DFT results

Sr2AlNbO6 (#87) was studied in DD-RSH-CAM, where its calculated E_g equals 5.7 eV.

Within revTPSS, Ca2BeN2 (I4/mmm) is found to have an average volume per atom of 15 Å^3/atom.

Al3NPAs (#156) (-1% [1-100] uniaxial strain) was studied in r²SCAN (remark: without LO-TO splitting), where its highest-frequency Γ mode without LO–TO splitting equals 715 1/cm.

HfFeIrGa (#216) was studied in MACE-MPA-0 (machine-learned potential) (remark: without LO-TO splitting), where its highest-frequency Γ mode without LO–TO splitting equals 170 1/cm.